formula & space group & system & functional & remark & result \\
\hline
TiZrPb$_{2}$O$_{6}$ & R3m & substitutional P impurity at the O site, Wyckoff site 9b, coordinated by 1 Zr, 1 Ti and 1 Pb at an average distance of 2.19 Å & r2SCAN & - & d$_{min}$(P–O), q = +7 1.54 Å; P dopant offset from the lattice site at q = +7 1.08 Å \\
YAG (Al$_{5}$Y$_{3}$O$_{12}$) & - & substitutional P impurity at the O site & r2SCAN & - & d$_{min}$(P–O), q = +7 1.51 Å; P dopant offset from the lattice site at q = +7 1.53 Å \\
α-TeO$_{2}$ & - & substitutional P impurity at the O site & HSE06 & this charge state isn't settled & d$_{min}$(P–O), q = 0 1.52 Å; P dopant offset from the lattice site at q = 0 1.83 Å \\